Computed values

## orthorhombic O5Ta2 in Cmmm, orthorhombic
LDA results
remark: doubtful: it includes the strain energy of another functional's geometry
energy per atom referenced to the Pmmn structure: 0.12 meV per atom

## monoclinic HfO4Zr in P21/c, monoclinic
GGA-PBE results
remark: doubtful: it includes the strain energy of another functional's geometry
energy per atom referenced to the Pmmn structure: 3.60 meV per atom